Calculated properties

| formula | space group | case | theory | work function [eV] |
|---|---|---|---|---|
| Si2Se | Cmcm, no. 63 | (0 0 1) surface | r2SCAN meta-GGA | 4.9 |
| KHf4Se8 | R-3m, no. 166 | (0001) surface | r2SCAN meta-GGA | 2.6 |
| cubic perovskite SrNbO3 | Pm-3m | (100) surface | r2SCAN meta-GGA | 2.5 |
| PtPb2 | I4/mcm, no. 140 | (1 0 0) surface | r2SCAN meta-GGA | 3.7 |